- diamond cubic elemental silicon, In–Si defect pair (In_Si–Siᵢ), in its lowest form at each charge: DFT-HSE06 (remark: a charge isn't stable at this strain) (+1/0) transition level above the valence band maximum under -2% biaxial (001) in-plane strain, for the lowest-energy orientation 0.947 eV, (+1/0) transition level above the valence band maximum under +2% biaxial (001) in-plane strain, for the lowest-energy orientation 0.906 eV, Fermi level above E_V at which the stable charge state changes between +1 and 0, for the lowest-energy defect orientation at +1% strain under uniaxial stress along [110] 1.068 eV
- zinc-blende SiGe, Y-on-Si substitution (Y_Si), an ordered alloy, in its lowest form at each charge: DFT-HSE06 (remark: it may have changed its form; not checked against measurements) (+1/0) transition level above the valence band maximum under -2% biaxial (001) in-plane strain, for the lowest-energy orientation 0.121 eV, (+1/0) transition level above the valence band maximum under +2% biaxial (001) in-plane strain, for the lowest-energy orientation 0.012 eV, Fermi level above E_V at which the stable charge state changes between +1 and 0, for the lowest-energy defect orientation at -1% strain under uniaxial stress along [110] 0.067 eV
- 3C-carborundum, B–B defect pair (B_Si–B_Si), in its lowest form at each charge: DFT-HSE06 (remark: the pair may not be bound; a charge isn't stable at this strain; not checked against measurements) (-1/-2) transition level above the valence band maximum under -2% biaxial (001) in-plane strain, for the lowest-energy orientation 1.070 eV
- c-boron nitride, vacancy–vacancy defect pair (V_B–V_N), in its lowest form at each charge: DFT-HSE06 (remark: it may have changed its form; not checked against measurements) (0/-1) transition level above the valence band maximum under -2% biaxial (001) in-plane strain, for the lowest-energy orientation 1.665 eV
- bixbyite indium sesquioxide (Ia3̄, #206), N-on-O substitution (N_O), in its lowest form at each charge: DFT-HSE06 (remark: the supercell may bias an open shell's anisotropy; it may have changed its form; not checked against measurements) (+2/0) transition level above the valence band maximum under -2% biaxial (001) in-plane strain, for the lowest-energy orientation 1.492 eV
- diamond (carbon), Ti substitutional (Ti_C), in its lowest form at each charge: DFT-HSE06 (remark: a doubtful electronic state; a charge isn't stable at this strain) (+1/0) transition level above the valence band maximum under -2% biaxial (001) in-plane strain, for the lowest-energy orientation -0.062 eV, (+1/0) transition level above the valence band maximum under +2% biaxial (001) in-plane strain, for the lowest-energy orientation -0.153 eV, Fermi level above E_V at which the stable charge state changes between +1 and 0, for the lowest-energy defect orientation at -1% strain under uniaxial stress along [110] -0.007 eV
- zinc-blende gallium monophosphide, vacancy–H defect pair (V_Ga–Hᵢ), in its lowest form at each charge: DFT-HSE06 (remark: it may have changed its form; not checked against measurements) (-1/-2) transition level above the valence band maximum under -2% biaxial (001) in-plane strain, for the lowest-energy orientation 0.759 eV